Simulation summary

A Ga atom (bonded to 5 O; 3.49 Å from the defect) at interstitial H (charge -1; as H on metal; nearest metals Zn at 1.7 Å, Zn at 1.8 Å, Ga at 3.0 Å, Ga at 3.0 Å and Zn at 3.2 Å) in InGaZnO4 in the amorphous state was studied in r2SCAN (remark: such values missed their lab check; a learned potential made the glass; usually not the lowest form at this charge), where its NQCC C_Q for Ga-71 equals 12.6 MHz and its η (EFG) equals 0.73.
polar orthorhombic (Pca21) HfO2 with Ce on 6.25% of the cation sites (clamped to the polar phase's (001) plane at -3% biaxial strain, in its own lowest orientation, one quasi-random Hf30Ce2O64 cell) was studied in HSE06 on r2SCAN+rVV10 geometries (remark: not checked against measurements), where its highest occupied level relative to that of the polar Pca2_1 film, aligned at the anions equals -0.09 eV and its conduction band minimum relative to that of the polar Pca21 film (aligned at the anions) equals -0.14 eV.
Within HSE06-D3(BJ)//r2SCAN+rVV10 with a ωB97M-V cluster correction, the etch step (*O)SiF3 + H2O(g) → *OH + SiF3(OH)(g) (H2O breaking the last Si-O back bond; once the site has reacted with 1 HF) on SiO2 (amorphous, F coverage 4.1 nm⁻²) (initial d(Si-F) = 1.56, 1.57, 1.57 Å and d(Si-O) = 1.61 Å at the reacting Si, 1.61 Å bond broken, cell area 1.45 nm²) (remark: r2SCAN+rVV10 missed its lab check on barriers; one patch of a glass that a learned potential made; one site of one small amorphous model; the surface is metastable, as it has a lower form) is found to have an E(TS) − E(adsorbed reactants) of 1.01 eV, a ΔE‡ measured from the separated reactants of 0.71 eV, a reverse activation energy relative to the adsorbed products of 1.23 eV and a max(E_later − E_earlier) over all pairs of states on the reaction pathway, desorption included of 1.01 eV.
Within CCSD(T)//ωB97X-D3(BJ), the gas-phase dissociative electron attachment e⁻ + Sn(NMe2) → Sn⁻ + NMe2 (remark: not checked against measurements) is found to have a thermochemical threshold Eth(0 K) of 1.34 eV.
dissociative electron capture by gaseous Ru(O)H2 to give Ru(O)H⁻ and atomic hydrogen was studied in PBE0-D3(BJ)//ωB97X-D3(BJ) (remark: not checked against measurements; a ground state's spin is unsure), where its thermochemical threshold Eth(0 K) equals 1.39 eV.
A C atom (in C4H10NSi; bonded to 3 H and C; one of 2 alike) of reacted SiH3(NEt2) (split into C4H10NSi (on Ir) and 3 × H (on Ir)) on uncovered (111) face of iridium (θ = 0.98 nm⁻²) was studied in r2SCAN on r2SCAN+rVV10 geometries (remark: other products may be lower; the hole is probably overscreened in this small cell; a charge-transfer final state, so the main line may lie higher), where its Bader charge on C in the core-hole state, including the charge of the hole equals -1.09 e and its Bader electrons gained by the adsorbate upon core-hole creation (overestimates the charge transfer) equals 0.41.
the reaction Co(Me-amd)2(g) + 3/2 Al(CH3)2Cl(g) → CoAl(s) + 1/2 AlCl3(g) + 2 CH3CN(g) + 5/2 C2H2(g) + 2 HCN(g) + 7 H2(g) (Me-amd: N,N'-dimethylacetamidinate) was studied in optB88-vdW//rev-vdW-DF2 (remark: this method missed its lab check, putting depositions too far uphill), where its reaction energy (electronic) equals 10.74 eV, its Gibbs free energy change at 200 °C for gaseous reactants and products each at 1 bar equals 1.95 eV, its Gibbs free energy change at 300 °C for gaseous reactants and products each at 1 bar equals 0.49 eV and its Gibbs free energy change at 400 °C for gaseous reactants and products each at 1 bar equals -0.98 eV.
bare Cu(111) following oxygen adsorption, 13.7 × 10¹⁴ cm⁻² O added (0.66 nm² slab cell) was studied in r2SCAN+rVV10 (remark: a rebuilt layer, which a real surface needn't reach; this method missed its lab check on level shifts), where its E_vac − EF equals 5.23 eV and its change in work function from the unmodified surface equals 0.28 eV.
Within r2SCAN+rVV10, Nb-doped Janus 2H-WSSe monolayer, Nb on the W sublattice, free-standing (remark: not checked against measurements) is found to have an E_form (neutral) relative to body-centered cubic Nb and W of -0.80 eV.
A substitutional O impurity at the N site in ordered Ga0.125Al0.875N (Cm, no. 8) (ordered alloy, Wyckoff 4b, NN: 3 Al + 1 Ga, d_avg = 1.90 Å) was studied in HSE06, where its nearest-neighbour O–Al distance, charge state +1 equals 1.93 Å, its off-center displacement of O (charge state +1) equals 0.03 Å, its nearest-neighbour O–Al distance, charge state -1 equals 1.76 Å and its off-center displacement of O (charge state -1) equals 0.83 Å.
Within optB88-vdW//rev-vdW-DF2, CH3I(ads) → CH3(ads) + I(ads) on Al-terminated θ-phase CuAl2(001) (remark: the same calculation in rev-vdW-DF2 missed its lab check) is found to have an energy barrier for the surface reaction from the adsorbed initial state of 0.55 eV and an energy of the activated complex relative to the reactant in the gas phase of 0.00 eV.
The Si self-interstitial in W5Si3 (I4/mcm, no. 140) (near-⟨001⟩ Si-Si split interstitial on the Si site) was studied in PBEsol + dilute-defect thermodynamics (remark: not checked against measurements), where its Arrhenius formation energy at 300 °C at exact stoichiometry equals 5.29 eV, its apparent defect formation energy at 300 °C, 0.2 at.% excess Si equals 4.35 eV and its apparent defect formation energy at 300 °C, 0.2 at.% excess W equals 5.65 eV.
Within r2SCAN+rVV10, a neutral As atom on Si's site in H-covered Si(001)-2×1, strained by −1.5% in its plane (in-plane supercell area 2.29 nm²) is found to have a mean bond length ⟨d(As–host)⟩ for As at a site in the 6th atomic layer of 2.41 Å, a mean length of the As atom's bonds to the host (in the ninth atomic layer) of 2.41 Å and a mean length of the As atom's bonds to the host (in the top atomic layer, without that site's H) of 2.42 Å.
Within HSE06 (partly with r2SCAN force constants) + T-matrix and Boltzmann transport, a substitutional Cr impurity at the C site in 3C-SiC (F-43m, no. 216) (+1 charge state with 3 unpaired spins, chromium displaced to an interstitial-like position next to its vacated site, excluding scattering by free carriers) (remark: the same calculation in r2SCAN missed its lab check on dopants that give free carriers; the defect's scattering is probably a little low; leaves out scattering by the defect's spin or reorientation; may not be converged in the phonon mesh; rough, as it's largely extrapolated to long waves) is found to have a lattice thermal conductivity at room temperature for a defect concentration of 1 × 10²¹ cm⁻³ of 69.0 W/mK.
Within harmonic transition-state theory on optB88-vdW//rev-vdW-DF2, CH2N(ads) → HCN(ads) + H(ads) on the Mo(110) surface (remark: the same calculation in rev-vdW-DF2 missed its lab check on barriers) is found to have a log10(kf/s⁻¹) at 200 °C of 9.3, a log10(kf/s⁻¹) at 300 °C of 10.0, a log10(kf/s⁻¹) at 400 °C of 10.5 and a lg(k_rev/s⁻¹) at 300 °C, site-normalised, unit coverages of 3.5.
an adlayer of NO on Hf/N-terminated HfN(100) (1.03 nm² cell) was studied in optB88-vdW//rev-vdW-DF2 (remark: not checked against measurements; the surface itself rearranges; the program warned about an electronic state; may be far too high, as forms that rebuild the surface were set aside), where its mean adsorption energy per adsorbate at 8.8 per nm² (negative values mean binding) equals -2.34 eV.
A F interstitial in monoclinic HfO2 (P21/c, no. 14) (spin state with total moment 1 μB for defect charge 0 and 0 μB for defect charge -1, metastable form of the defect at charge 0) was studied in r2SCAN (remark: the host also self-traps holes; such energies were too low in their lab check), where its optical ionization energy (vertical) for hole detrapping from charge 0 equals 2.08 eV.
Within LAK on r2SCAN geometries, an In atom (bonded to 6 O; to 5 O without the defect; 3.68 Å from the defect) at interstitial H (charge -1; as H on metal; nearest metals Ga at 1.6 Å, Zn at 2.4 Å, In at 2.7 Å, In at 3.3 Å and In at 3.3 Å) in In-Ga-Zn oxide (amorphous, 2:1:1 metal atomic ratio) (remark: such values missed their lab check, which had only other elements; a learned potential made the glass; usually not the lowest form at this charge) is found to have a ¹¹⁵In C_Q of -251 MHz.
The reaction B-O + NH3 → B-NH2 + H-O of one molecule with one B-O bond in BPSG with an atomic ratio B:P:Si = 3:2:14 (modeled as Si28B6P4O75) (at one B–O–Si linkage of 149° chosen for a low-energy product, scissile bond 1.36 Å, 3 O around the attacked B, 1 B and 1 Si around the leaving O) was studied in r2SCAN+rVV10 (remark: this method missed its lab check on reaction energies; the glass is a bond-switching model; other bonds change too), where its ΔrE relative to the infinitely separated molecule and glass, negative if exoergic equals -0.76 eV.
Ge on Zr's site in monoclinic ZrO2 (P21/c) (charge +1, spin 1/2, about C1 symmetry, nucleus: O with 1 Ge at 1.92 Å and 3 Zr at 2.26 to 2.79 Å, 2.47 Å from the atom with the most spin) was studied in HSE06, where its smallest-magnitude principal value of the ¹⁷O hyperfine tensor equals 0.40 MHz, its ¹⁷O HFC principal value Aii (second largest in magnitude) equals 0.67 MHz, its ¹⁷O HFC principal value Aii (greatest in magnitude) equals -50.2 MHz and its core correction A1c to the ¹⁷O Fermi-contact hyperfine coupling equals 14.4 MHz.
Zr on Al's site next to a vacancy of N in wurtzite AlN (P63mc) (in its lowest form at each charge) was studied in r2SCAN (remark: not checked against measurements), where its lowest principal value of the force dipole tensor at defect charge q = +1, Fermi level at the top of the valence band (positive when it dilates the crystal) equals 3.4 eV, its second-largest principal value of the elastic dipole tensor Pij at q = +1 with the Fermi level at the valence band edge (positive sign for expansion) equals 6.7 eV and its maximum eigenvalue of the elastic dipole tensor Pij for q = +1 and EF = E_VBM (positive = expansive) equals 12.4 eV.
F⁻ production by DEA to gas-phase IrOF3 with IrOF2 as the neutral fragment was studied in B2GP-PLYP-D3(BJ)//ωB97X-D3(BJ) (remark: not checked against measurements), where its thermochemical threshold Eth(0 K) equals -0.37 eV.
Within HSE06, a substitutional Zn impurity at the Cu site in cuprite Cu2O (most favourable atomic arrangement for each defect charge) (remark: a charge isn't stable at this strain; not checked against measurements) is found to have a ΔEf (q = -1, EF = E_VBM) at a hydrostatic volume change ΔV/V0 = -1.5% of 44 meV, a ΔEf (q = -1, EF = E_VBM) at a hydrostatic volume change ΔV/V0 = +1.5% of -57 meV, a formation energy shift for q = -1 at EF = EV under -2% in-plane biaxial strain on (001), energetically preferred orientation of -76 meV, a formation energy shift for q = -1 at EF = EV under +2% in-plane biaxial strain on (001), energetically preferred orientation of -170 meV, a ΔE_form (-1% strain, uniaxial stress ∥ [110], q = -1, EF at VBM, most stable orientation) of -28 meV and a ΔE_form (+1% strain, uniaxial stress ∥ [110], q = -1, EF at VBM, most stable orientation) of -38 meV.
Within r2SCAN ΔSCF on r2SCAN+rVV10 geometries, an O atom (in C3H7O2; bonded to H and C) of reacted EtCOOH (turned into C3H7O2 (with H from the slab, on Si)) on Si0.5Ge0.5(100)-(2×1), with one H on each dimer atom (coverage 0.82 per nm²) (remark: not checked against measurements; one random arrangement of the alloy; other products may be lower) is found to have a core-level O 1s binding-energy shift (relative to O bonded to H and C in gaseous EtCOOH) of -2.40 eV, an initial-state part of the O 1s shift (relative to O bonded to H and C in gaseous EtCOOH) of -0.52 eV and a final-state (screening) part of the O 1s shift (relative to O bonded to H and C in gaseous EtCOOH) of -1.88 eV.
Within r2SCAN, a pair made of a substitutional Au dopant and a substitutional C dopant in diamond cubic Si (Fd-3m, no. 227) (charge 0, Cs but nearly C3v symmetry, local vibrational mode: the highest of 2) is found to have a harmonic vibrational frequency shift on substituting ¹³C for the defect's ¹²C of -20.4 cm-1 and a change in harmonic wavenumber when one silicon-28 atom 1.94 Å from the defect's carbon is replaced by silicon-30 of -2.8 cm-1.
layered h-AlN (constrained flat) with 25% B on the cation sublattice and the dopants successively filling adjacent c-planes (Al36B12N48 supercell, zero stress) was studied in HSE06 on r2SCAN+rVV10 geometries (remark: not checked against measurements), where its valence band offset relative to the wurtzite phase (anion-aligned) equals 0.36 eV and its shift of the conduction band minimum from its wurtzite-phase value, referenced to the anions equals -0.13 eV.
Within ωB97M-V/SMD//B3LYP-D4 with no outer waters, the aqueous conversion of [Hf(C4H3O6)(OH)2(H2O)]⁻ (distorted octahedral, singlet, ligand bound by 1 alcohol O and 2 carboxyl O, protonated at alcohol O) to [Hf(C4H4O6)(OH)3]⁻ (octahedral, singlet, ligand bound by 1 alcohol OH and 2 carboxyl O, protonated at alcohol O and coordinated alcohol O) (balanced by liquid water; ligand, in any protonation state: L-tartrate) (remark: not checked against measurements) is found to have a standard Gibbs energy change at 25 °C of 4.9 kJ mol⁻¹.
Within RPBE + Boltzmann transport with electron-phonon scattering, CsCl-type YAl (remark: the same calculation in r2SCAN missed its lab check on Hall coefficients for a constant mean free path; the phonons aren't converged) is found to have an initial slope dρ_H/dB of the ordinary Hall resistivity at 295 K (negative if electron-like) of -4.86 ×10⁻¹⁰ m³/C and a Hall mobility limited by electron-phonon scattering at T = 295 K of 22 cm²/(V s).
the gas-phase ion-pair formation e⁻ + SnMe2(vinyl) → SnMe2⁺ + C2H3⁻ + e⁻ was studied in r2SCAN-D4//ωB97X-D3(BJ) (remark: not checked against measurements), where its thermochemical threshold Eth(0 K) equals 9.06 eV.
SiClI3 on Si-terminated hexagonal MoSi2(10-11) was studied in rev-vdW-DF2, where its ΔZPVE on adsorption equals 0.02 eV, its net QTAIM charge on the adsorbate equals 0.02 e, its adsorption-induced work function shift Δφ for a surface area of 1.07 nm² per adsorbate equals -0.15 eV and its wavenumber of the stiffest harmonic adsorbate mode equals 536 cm-1.
Ru adatom on a free-standing 1H-WSe2 monolayer with two neighbouring V_Se2 column vacancies, top and bottom Se missing in each was studied in HSE06+rVV10 on r2SCAN+rVV10 geometries (remark: not checked against measurements; assumes that the spin changes freely; leaving the opening costs more), where its Eb for penetration through the sheet, from the landing site equals 0.29 eV.
An inhibitor layer of methanesulfonic acid (bound by MeSO3H → CH3SO3* + ½ H2) on bare W(110) (1.48 nm² cell, 0.7 molecules per nm²) was studied in r2SCAN+rVV10, where its projected vdW area of the molecules per unit surface area, overlaps counted once equals 0.14, its largest pinhole diameter equals 9.7 Å and its mean height of the topmost atoms of the molecules above the surface equals 4.8 Å.